Calculated properties

amorphous In-Zn oxide (In:Zn = 1:2), O atom (bonded to 2 In and 1 Zn; 2.59 Å from the defect) at an O vacancy holding one H (charge -1; as H on metal; the missing O was bonded to 3 In and 1 Zn; nearest metals In at 2.2 Å, In at 2.2 Å, Zn at 2.3 Å, In at 2.3 Å and In at 3.1 Å) | r2SCAN (remark: such values missed their lab check; a learned potential made the glass; it may ionize in a larger cell; metals trap two of the electrons, and in HSE06 such forms are almost never as stable as charge +1) | NQCC C_Q for ¹⁷O 4.89 MHz | η (EFG) 0.40
a-In–Ga–Zn–O with cation ratio In:Ga:Zn = 2:1:3, O atom (bonded to 2 Ga and 2 Zn; 3.03 Å from the defect) at an O vacancy holding one H (charge -1; as H on metal; the missing O was bonded to 2 In and 2 Zn; nearest metals Zn at 1.7 Å, In at 1.8 Å, Zn at 2.0 Å, In at 2.4 Å and In at 3.5 Å) | HSE06 on r2SCAN geometries (remark: such values missed their lab check; a learned potential made the glass; it may ionize in a larger cell; metals trap two of the electrons, and in HSE06 such forms are almost never as stable as charge +1) | NQCC C_Q for ¹⁷O 4.45 MHz
amorphous indium zinc oxide with an atomic In:Zn ratio of 2:1, O atom (bonded to 3 In and 1 Zn; 3.14 Å from the defect) at interstitial H (charge -1; as H on metal; nearest metals In at 1.8 Å, In at 1.8 Å, In at 3.2 Å, In at 3.5 Å and In at 3.6 Å) | r2SCAN (remark: such values missed their lab check; a learned potential made the glass; usually not the lowest form at this charge; includes a lasting rearrangement of the glass; the sign means little, as η is near 1) | NQCC C_Q for ¹⁷O -1.70 MHz | η (EFG) 1
amorphous indium gallium oxide with an atomic In:Ga ratio of 1:5, O atom (bonded to 1 In and 2 Ga; 3.82 Å from the defect) at interstitial H (charge +1; as a hydroxyl; nearest metals Ga at 2.4 Å, Ga at 2.5 Å, Ga at 2.9 Å, In at 3.0 Å and Ga at 3.1 Å) | LAK on r2SCAN geometries (remark: such values missed their lab check; a learned potential made the glass; includes a lasting rearrangement of the glass) | NQCC C_Q for ¹⁷O 4.78 MHz
amorphous indium gallium oxide with an atomic In:Ga ratio of 2:1, O atom (bonded to 2 In and 1 Ga; 2.54 Å from the defect) at an O vacancy holding one H (charge +1; as H on metal; the missing O was bonded to 1 In and 2 Ga; nearest metals In at 1.6 Å, Ga at 1.9 Å, Ga at 3.2 Å, In at 3.2 Å and Ga at 3.3 Å) | LAK on r2SCAN geometries (remark: such values missed their lab check; a learned potential made the glass; includes a lasting rearrangement of the glass) | NQCC C_Q for ¹⁷O 5.15 MHz
a-In–Ga–Zn–O with cation ratio In:Ga:Zn = 1:4:1, O atom (bonded to 1 Ga and 2 Zn at 1.82 to 2.01 Å), defect-free, quenched sample 3 | r2SCAN (remark: such values missed their lab check; a learned potential made the glass) | NQCC C_Q for ¹⁷O -3.27 MHz | η (EFG) 0.76
a-In–Ga–Zn–O with cation ratio In:Ga:Zn = 2:3:1, O atom (bonded to 3 Ga; 2.55 Å from the defect) at interstitial H (charge -1; as H on metal; nearest metals Ga at 1.5 Å, Ga at 2.4 Å, Ga at 2.8 Å, Ga at 3.1 Å and Ga at 3.3 Å) | LAK on r2SCAN geometries (remark: such values missed their lab check; a learned potential made the glass; usually not the lowest form at this charge; includes a lasting rearrangement of the glass) | NQCC C_Q for ¹⁷O 4.18 MHz
amorphous indium gallium oxide with an atomic In:Ga ratio of 1:1, O atom (bonded to 1 In and 2 Ga; 3.69 Å from the defect) at interstitial H (charge -1; as a hydroxyl; nearest metals Ga at 2.3 Å, Ga at 2.5 Å, In at 2.5 Å, In at 3.2 Å and In at 3.2 Å) | r2SCAN (remark: such values missed their lab check; a learned potential made the glass; metals trap two of the electrons, and in HSE06 such forms are almost never as stable as charge +1; includes a lasting rearrangement of the glass) | NQCC C_Q for ¹⁷O 4.49 MHz | η (EFG) 0.60
a-In–Ga–Zn–O with cation ratio In:Ga:Zn = 3:1:1, O atom (bonded to 2 In and 1 Ga; to 2 In and 2 Ga without the defect; 3.26 Å from the defect) at an O vacancy (charge 0; the missing O was bonded to 2 In and 2 Zn; nearest metals In at 1.6 Å, In at 1.8 Å, Zn at 2.3 Å, Zn at 2.5 Å and Zn at 3.2 Å) | LAK on r2SCAN geometries (remark: such values missed their lab check; a learned potential made the glass; includes a lasting rearrangement of the glass) | NQCC C_Q for ¹⁷O 2.79 MHz
amorphous In-Ga oxide (In:Ga = 1:2), O atom (bonded to 3 Ga; 3.98 Å from the defect) at an O vacancy holding two H (charge 0; as two H on metals; the missing O was bonded to 3 Ga; nearest metals Ga at 1.9 Å, Ga at 2.3 Å, Ga at 2.7 Å, Ga at 3.0 Å and Ga at 3.3 Å) | LAK on r2SCAN geometries (remark: such values missed their lab check; a learned potential made the glass; includes a lasting rearrangement of the glass) | NQCC C_Q for ¹⁷O 4.46 MHz
amorphous In-Zn oxide (In:Zn = 1:5), O atom (bonded to 1 In and 3 Zn; 3.20 Å from the defect) at interstitial H (charge +1; as a hydroxyl; nearest metals In at 2.5 Å, Zn at 2.5 Å, Zn at 2.6 Å, Zn at 2.8 Å and Zn at 2.8 Å) | r2SCAN (remark: such values missed their lab check; a learned potential made the glass; includes a lasting rearrangement of the glass; the sign means little, as η is near 1) | NQCC C_Q for ¹⁷O 3.36 MHz | η (EFG) 1
a-In–Ga–Zn–O with cation ratio In:Ga:Zn = 1:3:6, O atom (bonded to 1 In, 2 Ga and 1 Zn; 2.99 Å from the defect) at an O vacancy holding two H (charge 0; as two H on metals; the missing O was bonded to 3 In and 1 Zn; nearest metals Zn at 2.3 Å, In at 2.3 Å, In at 2.4 Å, In at 2.5 Å and In at 3.0 Å) | HSE06 on r2SCAN geometries (remark: such values missed their lab check; a learned potential made the glass) | NQCC C_Q for ¹⁷O -2.17 MHz
amorphous indium zinc oxide with an atomic In:Zn ratio of 5:1, O atom (bonded to 3 In and 1 Zn; 2.81 Å from the defect) (the lower in coupling of 2 such) at an O vacancy with one H 4.1 Å away (charge +1; as H on metal; the missing O was bonded to 4 In; the metals nearest to the vacant site are In at 2.2 Å, In at 2.3 Å, In at 2.5 Å, In at 2.7 Å and Zn at 2.9 Å) | HSE06 on r2SCAN geometries (remark: such values missed their lab check; a learned potential made the glass; the sign means little, as η is near 1) | NQCC C_Q for ¹⁷O 2.53 MHz
a-In–Ga–Zn–O with cation ratio In:Ga:Zn = 3:2:1, O atom (bonded to 3 Ga at 1.86 to 1.87 Å), defect-free, quenched sample 5 | HSE06 on r2SCAN geometries (remark: such values missed their lab check; a learned potential made the glass) | NQCC C_Q for ¹⁷O 5.82 MHz
amorphous In2O3, O atom (bonded to 4 In; 3.13 Å from the defect) at interstitial H (charge -1; as a hydroxyl; nearest metals In at 2.3 Å, In at 2.6 Å, In at 2.7 Å, In at 2.9 Å and In at 3.0 Å) | r2SCAN (remark: such values missed their lab check; a learned potential made the glass; metals trap two of the electrons, and in HSE06 such forms are almost never as stable as charge +1; includes a lasting rearrangement of the glass) | NQCC C_Q for ¹⁷O 3.17 MHz | η (EFG) 0.18
amorphous indium gallium oxide with an atomic In:Ga ratio of 3:1, O atom (bonded to 2 In and 1 Ga at 1.83 to 2.20 Å), defect-free, quenched sample 6 | HSE06 on r2SCAN geometries (remark: such values missed their lab check; a learned potential made the glass; the sign means little, as η is near 1) | NQCC C_Q for ¹⁷O -3.64 MHz
low-density amorphous InGaZnO4 (4.75 g/cm³), O atom (bonded to 2 In and 1 Ga; 3.32 Å from the defect) at an O vacancy holding one H (charge +1; as H on metal; the missing O was bonded to 2 In and 1 Ga; nearest metals Ga at 1.7 Å, In at 2.2 Å, In at 2.3 Å, Ga at 3.0 Å and Zn at 3.1 Å) | r2SCAN (remark: such values missed their lab check; a learned potential made the glass; the sign means little, as η is near 1) | NQCC C_Q for ¹⁷O -4.45 MHz | η (EFG) 0.99
a-In–Ga–Zn–O with cation ratio In:Ga:Zn = 5:1:3, O atom (of a hydroxyl; neighbours Zn at 2.20 Å (which has 5 O), In at 2.25 Å (6 O), In at 2.32 Å (5 O), In at 2.46 Å (6 O); H at 0.975 Å; 0.98 Å from the defect) at interstitial H (charge +1; as a hydroxyl; nearest metals Zn at 2.6 Å, In at 2.6 Å, In at 2.7 Å, In at 2.7 Å and In at 2.8 Å) | r2SCAN (remark: such values missed their lab check; a learned potential made the glass) | NQCC C_Q for ¹⁷O -5.64 MHz | η (EFG) 0.25
amorphous indium zinc oxide with an atomic In:Zn ratio of 1:1, O atom (bonded to 3 In and 1 Zn; 2.89 Å from the defect) at an O vacancy holding two H (charge 0; as two H on metals; the missing O was bonded to 2 In and 2 Zn; nearest metals Zn at 2.0 Å, In at 2.1 Å, Zn at 2.5 Å, In at 2.7 Å and In at 3.4 Å) | r2SCAN (remark: such values missed their lab check; a learned potential made the glass; the structure isn't a minimum in HSE06; the sign means little, as η is near 1) | NQCC C_Q for ¹⁷O -2.07 MHz | η (EFG) 0.94
amorphous gallium zinc oxide with an atomic Ga:Zn ratio of 1:2, O atom (bonded to 1 Ga and 3 Zn; 3.05 Å from the defect) at an O vacancy holding one H (charge -1; as H on metal; the missing O was bonded to 1 Ga and 3 Zn; nearest metals Ga at 1.8 Å, Zn at 2.1 Å, Zn at 2.2 Å, Zn at 2.8 Å and Zn at 3.2 Å) | HSE06 on r2SCAN geometries (remark: such values missed their lab check; a learned potential made the glass; metals trap two of the electrons, and in HSE06 such forms are almost never as stable as charge +1) | NQCC C_Q for ¹⁷O -3.22 MHz
amorphous gallium zinc oxide with an atomic Ga:Zn ratio of 1:5, O atom (bonded to 2 Ga and 1 Zn; 3.07 Å from the defect) at an O vacancy with one H 2.3 Å away (charge -1; as H on metal; the missing O was bonded to 2 Ga and 1 Zn; the metals nearest to the vacant site are Ga at 1.6 Å, Ga at 1.8 Å, Zn at 2.5 Å, Zn at 2.9 Å and Zn at 3.3 Å) | r2SCAN (remark: such values missed their lab check; a learned potential made the glass; metals trap two of the electrons, and in HSE06 such forms are almost never as stable as charge +1) | NQCC C_Q for ¹⁷O 4.55 MHz | η (EFG) 0.89
amorphous gallium zinc oxide with an atomic Ga:Zn ratio of 2:1, O atom (bonded to 2 Ga and 1 Zn at 1.79 to 2.01 Å), defect-free, quenched sample 7 | r2SCAN (remark: such values missed their lab check; a learned potential made the glass) | NQCC C_Q for ¹⁷O -4.41 MHz | η (EFG) 0.42
a-In–Ga–Zn–O with cation ratio In:Ga:Zn = 1:1:2, O atom (bonded to 1 Ga and 2 Zn; 3.14 Å from the defect) (the lower in coupling of 2 such) at an O vacancy (charge 0; the missing O was bonded to 1 Ga and 3 Zn; nearest metals Ga at 1.4 Å, Zn at 1.7 Å, Zn at 1.7 Å, Zn at 2.3 Å and Zn at 3.3 Å) | LAK on r2SCAN geometries (remark: such values missed their lab check; a learned potential made the glass) | NQCC C_Q for ¹⁷O 4.20 MHz
amorphous In-Ga-Zn oxide (In:Ga:Zn = 5:1:6), O atom (neighbours Zn at 1.94 Å (which has 4 O), Zn at 1.94 Å (4 O), In at 2.14 Å (6 O); 3.61 Å from the defect) at an O vacancy (charge 0; the missing O was bonded to 1 In and 3 Zn; nearest metals In at 1.8 Å, Zn at 1.9 Å, Zn at 2.1 Å, Zn at 2.7 Å and Zn at 3.7 Å) | LAK on r2SCAN geometries (remark: such values missed their lab check; a learned potential made the glass) | NQCC C_Q for ¹⁷O 3.72 MHz | η (EFG) 0.44
amorphous gallium zinc oxide with an atomic Ga:Zn ratio of 5:1, O atom (bonded to 3 Ga; 2.77 Å from the defect) at an O vacancy holding one H (charge +1; as H on metal; the missing O was bonded to 3 Ga; nearest metals Ga at 1.9 Å, Ga at 2.0 Å, Ga at 2.3 Å, Ga at 3.4 Å and Ga at 3.4 Å) | LAK on r2SCAN geometries (remark: such values missed their lab check; a learned potential made the glass) | NQCC C_Q for ¹⁷O 4.84 MHz
amorphous In-Ga-Zn oxide (In:Ga:Zn = 2:1:2), O atom (of a hydroxyl; neighbours Ga at 1.96 Å (which has 5 O), In at 2.26 Å (6 O), In at 2.26 Å (6 O); H at 1.004 Å; 1.0 Å from the defect) at interstitial H (charge +1; as a hydroxyl; nearest metals Ga at 2.5 Å, Ga at 2.5 Å, Zn at 2.6 Å, In at 2.7 Å and In at 2.7 Å) | LAK on r2SCAN geometries (remark: such values missed their lab check; a learned potential made the glass; includes a lasting rearrangement of the glass) | NQCC C_Q for ¹⁷O -3.96 MHz | η (EFG) 0.47
a-In–Ga–Zn–O with cation ratio In:Ga:Zn = 1:3:2, O atom (bonded to 1 In and 3 Ga; to 1 In and 2 Ga without the defect; 3.54 Å from the defect) at an O vacancy holding two H (charge +2; as one H on metal and a hydroxyl; the missing O was bonded to 1 Ga and 3 Zn; nearest metals Zn at 1.8 Å, Zn at 1.9 Å, Ga at 2.2 Å, Zn at 2.9 Å and Ga at 3.3 Å) | r2SCAN (remark: such values missed their lab check; a learned potential made the glass) | NQCC C_Q for ¹⁷O 1.78 MHz | η (EFG) 0.81
a-In–Ga–Zn–O with cation ratio In:Ga:Zn = 1:1:4, O atom (bonded to 1 In and 3 Zn; 3.77 Å from the defect) at an O vacancy (charge +2; the missing O was bonded to 2 In and 2 Zn; nearest metals Zn at 2.2 Å, Zn at 2.2 Å, Ga at 2.7 Å, In at 2.8 Å and In at 2.9 Å) | LAK on r2SCAN geometries (remark: such values missed their lab check; a learned potential made the glass) | NQCC C_Q for ¹⁷O 2.71 MHz
a-In–Ga–Zn–O with cation ratio In:Ga:Zn = 4:1:1, O atom (bonded to 2 In and 1 Ga; 2.90 Å from the defect) at an O vacancy holding one H (charge -1; as H on metal; the missing O was bonded to 3 In; nearest metals In at 1.4 Å, In at 2.2 Å, In at 2.6 Å, In at 3.6 Å and Ga at 3.8 Å) | HSE06 on r2SCAN geometries (remark: such values missed their lab check; a learned potential made the glass; metals trap two of the electrons, and in HSE06 such forms are almost never as stable as charge +1; includes a lasting rearrangement of the glass) | NQCC C_Q for ¹⁷O 5.87 MHz